First-principles data

* Cd₃TeO₅ (space group Immm): r2SCAN+rVV10 enthalpy of formation -1.0 eV/atom
* Bi₂FePdO₆ (space group Pc): r2SCAN+U+rVV10 enthalpy of formation -1.3 eV/atom
* ScMo₃Mn₂Ru₆Ga₄ (space group R3̄m): r2SCAN enthalpy of formation -0.3 eV/atom
* RuCu3Si3 (space group C2/m): r2SCAN enthalpy of formation -0.2 eV/atom
* BaCo₂GeO₆ (space group C2/m): r2SCAN+U enthalpy of formation -1.8 eV/atom
* CuReN₂ (space group P6₃/mmc): r2SCAN enthalpy of formation -0.2 eV/atom
* Ni4Pd3Cu (space group R-3m): r2SCAN enthalpy of formation 0.1 eV/atom
* indium monosulfide (space group P6₃/mmc): r2SCAN+rVV10 enthalpy of formation -0.7 eV/atom [experiment: InS (Pnnm): formation enthalpy = -138.1 kJ/mol (298.15 K)]